Computed values

We ran r2SCAN on the 11 non-hydroxyl O atoms (those within 4 Å of the defect) at interstitial H (charge +1; as a hydroxyl; nearest metals Ga at 2.4 Å, In at 2.6 Å, In at 2.7 Å, In at 2.9 Å and Ga at 3.1 Å) in a-InGaO (In:Ga = 1:2) (remark: not checked against measurements; a learned potential made the glass; without the cell's charged background, about 0.2 eV higher per unit of positive charge) and found that its mean O 1s binding energy shift in the initial-state approximation, relative to the same atoms without the defect is 0.10 eV.
We ran HSE06 on r2SCAN geometries on an O atom (bonded to 3 Ga; 3.39 Å from the defect) at an O vacancy (charge 0; the missing O was bonded to 1 In, 1 Ga and 1 Zn; nearest metals In at 1.8 Å, Ga at 2.0 Å, Zn at 2.2 Å, In at 3.3 Å and In at 3.5 Å) in amorphous multicomponent oxide with In, Ga and Zn cations in a mole ratio of 2:3:1 (remark: such values missed their lab check; a learned potential made the glass; includes a lasting rearrangement of the glass) and found that its oxygen-17 quadrupolar coupling C_Q is 6.33 MHz.
When the O interstitial (O_i) in rhenium (Re) (#194) (most stable site, O next to 4 Re, O taken from H2O with release of H2) is calculated with RPBE on rescaled r2SCAN geometries (remark: the same calculation in r2SCAN missed its lab check on heats of solution), the solution energy E_sol excluding zero-point energy is 2.94 eV and the E_sol incl. r2SCAN ZPE is 2.78 eV.
When a complex of a Ga-on-As antisite defect and an As vacancy defect (Ga_As–Vac_As) in zinc blende gallium arsenide (net spin 0 μB at charge +1 and 1 μB at charge 0, in a metastable form at charge 0) is calculated with r2SCAN (remark: from an extrapolated curve; such barriers missed their lab check, and real ones can be far lower), the classical electron capture barrier at charge +1 from the configuration coordinate diagram is 0.00 eV.
We ran r2SCAN ΔSCF on r2SCAN+rVV10 geometries on a surface Hf atom (bonded to 6 O, and to F of the adsorbate; 1.2 Å below the adsorbate-free surface's top heavy atom) beside reacted MoF6 (split into F4Mo (on Hf and O) and 2 × F (on Hf)) on clean m-HfO2(001) (coverage 0.95 per nm²) (remark: its lab check passed, but had no case like this; the surface is metastable, as it has a lower form; other products may be lower; less sure for a transition metal in a compound) and found that its Hf 4f7/2 BE shift from the substrate signal is 0.42 eV, its initial-state Hf 4f7/2 chemical shift referenced to the substrate signal is 0.25 eV and its final-state contribution to the Hf 4f7/2 core-level shift relative to the substrate peak is 0.17 eV.
When the tetragonal (P42/nmc) phase of HfO2 doped with Pr on 18.8% of cation sites, with 4.69% of the O sites vacant for charge compensation (stress-free, one quasi-random Hf26Pr6O61 cell) is calculated with r2SCAN+rVV10 (remark: the tetragonal cell is distorted, and is tetragonal only on average; nearer to cubic than to tetragonal), the crystal volume per cation-sublattice site is 34.52 Å^3.
When gallium replacing one silicon atom in the outermost layer of the (0001) surface of Ti5Si3 terminated by silicon and titanium is calculated with rev-vdW-DF2, the Δz of Ga from the topmost clean-surface atoms (positive outward) is 0.22 Å, the deviation of the gallium atom from the regular lattice position is 0.23 Å, the nearest Ga–Ti separation is 2.62 Å, the Ga Bader charge is -1.06 e and the maximum displacement of the host atoms is 0.11 Å.
We ran LAK on r2SCAN geometries on heavily magnesium-doped BAs (F-43m, 2.3×10²¹ dopant atoms/cm³ on 6.25% of the boron sites) (periodic array of neutral dopants, at the undoped r2SCAN lattice, no spin-orbit coupling) (remark: not checked against measurements; the mass is rough, as the band is strongly mixed) and found that its v_doped/v_undoped (band velocity at the Fermi surface, supercell folding corrected) is 0.87.
We ran HSE06 on an O vacancy near the interface of SiO2 on Si0.75Ge0.25(110) at the in-plane lattice constant of Si (5.1 Å into the amorphous SiO2 from interface 1, at a site bonded to 2 Si) (remark: one site in one model; one charge is only metastable; its rebonding leaves an atom further out short of a bond; the defect moves or rebonds away from this site; not converged with the cell's size; this method missed its lab check) and found that its thermodynamic charge-state transition energy (+2/0) from the valence band top of Si0.75Ge0.25 is -0.59 eV, its thermodynamic transition level (+2/0), energy below the conduction band edge of Si0.75Ge0.25 is 1.48 eV, its +2/0 CTL referenced to the VBM of amorphous SiO2 is 3.23 eV and its thermodynamic transition level (+2/0), energy below the conduction band minimum of amorphous SiO2 is 4.24 eV.
When the band of the scissor of CH2 bonded to C and N (mixed with the antisymmetric deformation of CH3 bonded to C; one mode per cell) at the reacting site after the step O-H* + SiMe3(NEt2) → O-SiMe2(NEt2)* + CH4 on amorphous SiO2 surface with 4.1 OH groups per nm² (1.5 nm² cell) is calculated with PBEsol (remark: not checked against measurements; one small patch, and a learned potential made the glass; the product may have lower forms), the per-cell infrared absorption intensity for light polarized normal to the surface is 0.0 km/mol.
When C on O's site with added H near the interface of amorphous SiO2 on β-Ga2O3(-201) (3.2 Å into the β-Ga2O3 from interface 1) is calculated with r2SCAN (remark: one site in one model; a metastable level in HSE06; the passivant doesn't stay bonded at the defect; includes a wider rearrangement of the stack; an unsure charge correction; its depth differs with its charge; the same calculation in HSE06 missed its lab check), the (+7/+5) charge transition level above the VBM of β-Ga2O3 is 2.36 eV.
When RhF6* + Si* → RhF5* + SiF* over Rh(111) at an Si precoverage of 9.9 per nm² (1.01 nm² cell) is calculated with optB88-vdW//rev-vdW-DF2 (remark: the same calculation in rev-vdW-DF2 missed its lab check on clean surfaces' barriers; the surface itself rearranges; only an estimate, as no saddle converged), the transition-state energy relative to that on the clean surface, both referenced to the gas phase is -1.62 eV.
When the gas-phase protolysis GeCl4 + CH3SH → GeCl3SCH3 + HCl is calculated with ωB97X-D3(BJ), the S(TS) − S(separated reactants) at 298 K and 1 bar on the singlet spin surface is -155.0 J/(mol K) and the zero-point energy correction to the activation enthalpy from separated reactants (singlet pathway) is -2.6 kJ mol⁻¹.
We ran G0W0@r2SCAN + r2SCAN relaxation energies on Li on Hf's site in HfZrO4 (P21) (an ordered alloy) (remark: the host's gap may be too narrow; the carriers probably lie mostly on the host's atoms; not converged with the cell's size; not checked against measurements) and found that its ε(-1/-3) − Ev is 1.66 eV.
We ran rev-vdW-DF2 on the band of the N-H stretch of NH bonded to two Si (5 modes per cell) at the reacting site before the step N-H* + HfCl4 → N-HfCl3* + HCl on β-Si3N4(10-10) with surface densities of 4.5 nm⁻² for NH2 and 4.5 nm⁻² for NH (1.3 nm² cell) (remark: not checked against measurements) and found that its per-cell infrared absorption intensity for light polarized normal to the surface is 16 km/mol.
We ran RPBE//rev-vdW-DF2 on CH3C(CH2)NCH adsorbed on Ni/Si-terminated NiSi(010) (axes b < a < c) (remark: the same calculation in rev-vdW-DF2 missed its lab check) and found that its energy of formation from CH4(g), NH3(g) and H2(g) is 4.88 eV.
When Ir on the Al site (Ir_Al) in wurtzite aluminum nitride (#186) (charge 0, spin 1, about C3v symmetry, nucleus: Al with 4 N at 1.89 to 1.90 Å, 5.4 Å from the atom with the most spin, mean of 3 alike) is calculated with PBEsol on HSE06 geometries, the e²qQ/h of ²⁷Al is 1.78 MHz and the N↑ − N↓ in the atom's Voronoi cell is 0.001 electrons.
When inward diffusion of B at the Mo/Si-terminated tetragonal MoSi2(110) surface (1.9 B atoms/nm², from its most stable site on the surface to that up to 2.15 Å deep) is calculated with BEEF-vdW on rescaled rev-vdW-DF2 geometries (remark: not checked against measurements; the highest saddle may be that of a move along the surface; the saddle leads to a state with a displaced host atom), the overall activation energy (no ZPE) is 0.26 eV.
We ran r2SCAN on HSE06 geometries on a complex of Nb on the Zr site and an O vacancy defect (Nb_Zr–Vac_O) in monoclinic zirconium dioxide (#14) (charge -2, spin 1/2, on the O site with 4 Zr at a mean 2.21 Å, about C1 symmetry, nucleus: Zr with 6 O at 2.08 to 2.26 Å, 3.2 Å from the atom with the most spin) (remark: hardly checked against measurements for such a metal; the isotropic part is numerically unsure by about 3 MHz; the isotropic part lacks core polarization; in a test radical the isotropic part was over 25% off the all-electron value) and found that its isotropic ⁹¹Zr HFCC is 18.6 MHz.
When the band of the C-H stretch of CH3 bonded to C (the 3rd highest in wavenumber of 3 such; one mode per cell) at the reacting site after the step Cu(acac)2 → Cu(acac)* + acac* on pristine Ru(0001) slab (1.0 nm² cell) is calculated with r2SCAN+rVV10 (remark: such values missed their lab check in r2SCAN+rVV10; the product may have lower forms), the harmonic normal-mode frequency is 2628 1/cm, the anharmonic vibrational frequency in the Morse approximation is 2442 1/cm and the harmonic band position after H → D exchange is 1923 1/cm.
We ran DD-PBE0 on HSE06 geometries on Hg on the Mg site (Hg_Mg) in B1 magnesium oxide (charge +1, spin 1/2, about D4h symmetry, nucleus: Hg with 6 O at 2.17 to 2.29 Å, part of the defect and with the most spin) (remark: the isotropic part lacks core polarization) and found that its ¹⁹⁹Hg isotropic hyperfine coupling constant A_iso is -2216 MHz and its anisotropic ¹⁹⁹Hg hyperfine constant b (A∥ = a + 2b) is -139 MHz.
When the nearest metal to an H on metal at an O vacancy holding one H (charge +1) in amorphous multicomponent oxide with In, Ga and Zn cations in a mole ratio of 4:1:1 is calculated with LAK on r2SCAN geometries (remark: such values missed their lab check, which had only other elements; a learned potential made the glass; some sites include a lasting rearrangement of the glass), the 14-site mean of the magnitude of C_Q = eQV_zz/h for In-115 where the atom in question is In is 222 MHz, the lowest absolute value of C_Q(¹¹⁵In) across 14 sites occupied by indium is 66 MHz, the magnitude of the ¹¹⁵In NQCC C_Q, highest of 14 In-occupied sites is 385 MHz, the ¹¹⁵In NQCC (C_Q) magnitude scatter (1σ, N = 14 In sites) is 95 MHz, the ¹¹⁵In quadrupole coupling constant magnitude C_Q averaged over the 6 sites where the ¹¹⁵In bonds to 4 O and 1 H is 286 MHz and the ¹¹⁵In quadrupole coupling constant magnitude C_Q averaged over the 8 sites where the ¹¹⁵In bonds to 5 O and 1 H is 174 MHz.
When gaseous ZnPh2 (name: diphenylzinc) is calculated with binary-encounter-Bethe (BEB) theory on G0W0 levels//ωB97X-D3(BJ) (remark: not checked against measurements), the total ionisation cross section σ_ion for 10 eV electrons is 0.735 Å², the total ionisation cross section σ_ion for 12 eV electrons is 2.51 Å², the total ionisation cross section σ_ion for 15 eV electrons is 6.15 Å², the total ionisation cross section σ_ion for 20 eV electrons is 12.7 Å², the total ionisation cross section σ_ion for 30 eV electrons is 22.1 Å² and the total ionisation cross section σ_ion for 50 eV electrons is 29.7 Å².
When Zn on Hf's site near the interface of amorphous HfO2 on amorphous InGaZn4O7 (5.9 Å into the amorphous HfO2 from interface 1, at a site bonded to 6 O) is calculated with TASK (remark: one site in one model; includes a wider rearrangement of the stack; involves a charge at which the stack's own anions bond to each other; not converged with the cell's size; the same calculation in HSE06 missed its lab check), the effective electron correlation energy, U_eff, of the defect in charge state -1 is -0.88 eV.
When the reaction Mo((CH3)3CN)2(N(CH3)2)2* → Mo((CH3)3CN)(N(CH3)2)2* + (CH3)3CN* on Mo(321) precovered with 9.0 NH per nm² (1.67 nm² cell) is calculated with harmonic transition-state theory on optB88-vdW//rev-vdW-DF2 (remark: the same calculation in rev-vdW-DF2 missed its lab check on clean surfaces' barriers; the layer rearranges into a higher form than its reference, and a lower one may exist; it may split as it lands; the barrier may be far too high, as the path may not begin at the reactant's lowest pose; the search may have missed a lower arrangement of the layer; DFT didn't follow the whole path; may be too fast, as any rise to the separated fragments isn't counted), the 200 °C forward rate constant, log10(k/s⁻¹) is -14.2, the 300 °C forward rate constant, log10(k/s⁻¹) is -9.6 and the 400 °C forward rate constant, log10(k/s⁻¹) is -6.3.
When a Ga atom (bonded to 5 O; to 4 O without the defect; 3.97 Å from the defect) at interstitial H (charge -1; as a hydroxyl; nearest metals In at 2.4 Å, Ga at 2.5 Å, In at 2.8 Å, In at 2.8 Å and In at 3.2 Å) in amorphous multicomponent oxide with In, Ga and Zn cations in a mole ratio of 2:1:1 is calculated with r2SCAN (remark: such values missed their lab check; a learned potential made the glass; it may ionize in a larger cell; metals trap two of the electrons, and in HSE06 such forms are almost never as stable as charge +1; includes a lasting rearrangement of the glass), the ⁷¹Ga QCC (C_Q) is -13.2 MHz and the quadrupolar asymmetry parameter ηQ is 0.73.
When the etch step (*Si)3Si(CH3) + HCl(g) → (*Si)2SiCl(CH3) + *SiH (HCl breaking the Si-Si back bond) on (111) surface of silicon with every outermost atom terminated by a single hydrogen atom (1.15 nm² cell) is calculated with r2SCAN+rVV10 (remark: this method missed its lab check on barriers; a lower path may exist), the activation energy from the adsorbed state is 1.81 eV, the transition-state energy relative to the separated reactants is 1.66 eV, the Ea,rev is 1.43 eV and the overall reaction barrier, taken as the greatest climb from any state to one after it is 1.81 eV.
When the metal atom (of those within 4 Å) whose 1s level changes most at an O vacancy (charge +2) in amorphous multicomponent oxide with In, Ga and Zn cations in a mole ratio of 1:3:6 is calculated with LAK ΔSCF on r2SCAN geometries (remark: not checked against measurements; a learned potential made the glass; most sites include a lasting rearrangement of the glass), the dispersion (1 s.d.) of gallium 2p core-level shifts among the 7 such sites occupied by gallium is 0.40 eV and the dispersion (1 s.d.) of indium 3d core-level shifts among the 6 such sites occupied by indium is 0.26 eV.
When the cleavage of the Zr-O bond in Zr(OSiH3)2(OH)-OSiH3 (a model cluster for Zr silicate) by aqueous HCl (3 further explicit waters, etchant at 1 mol/L, its parts already together, a path on which the metal first binds the new group) is calculated with B3LYP-D4/C-PCM (remark: this method missed its lab check; B3LYP-D4 and ωB97M-V disagree, so the saddle may be misplaced; the metal has fewer neighbors than in many solids, so may react far more easily than its film; the metal may hold too few waters; ωB97M-V's barriers on metals are below measured ones; forms with a further bridge, which can be much lower, were left out), the ΔG at 25 °C from the lower to the upper of the two points defining the ωB97M-V barrier is 85.2 kJ mol⁻¹.
We ran HSE06 on freestanding 1T-HfS2 monolayer with one Sn adatom (remark: such sites, shapes and spins missed their lab check) and found that its elevation of the tin atom above the sheet's outer plane of atoms with charge +1 is 1.68 Å, its Bader charge of the Sn atom in charge state +1 is 1.18 e, its minimum Sn–S distance for defect charge 0 is 2.62 Å, its elevation of the tin atom above the sheet's outer plane of atoms with charge 0 is 1.69 Å, its Bader charge of the Sn atom in charge state 0 is 1.13 e and its minimum Sn–S distance for defect charge -1 is 2.62 Å.
We ran PBEsol on a single Mn adatom on W(110)-(2×1)-O with 0.5 ML of O in threefold hollow sites (including any reaction with the surface) (remark: the same calculation in r2SCAN+rVV10 missed its lab check; it reacts with the surface, and a lower structure may well be missing) and found that its adatom binding energy Eb, free-atom reference (positive = bound) is 3.12 eV.
We ran LDA on (Be + W)-doped rutile TiO2 (16-f.u. cell, Ti sites substituted with 1 Be and 1 W) (lowest arrangement found, stress-free, space group P1, the ideal rutile cell's axes a ≤ b) (remark: not checked against measurements; the rutile cell is partly reconstructed; the rutile cell can't hold a distortion that may lower it) and found that its a-axis lattice constant is 4.548 Å, its unit-cell edge length b is 4.603 Å, its lattice parameter c is 2.914 Å, its formula-unit volume is 30.49 Å^3 and its greatest deviation of any interaxial angle from 90° is 0.2 °.